Computed values

vdW-DF2 run on MnP-type NiSi in Pnma, no. 62, (110) face, film 8.4 angstroms in thickness finished: workfunction = 4.6 eV [experiment: NiSi (Pnma): work function 4.82 eV]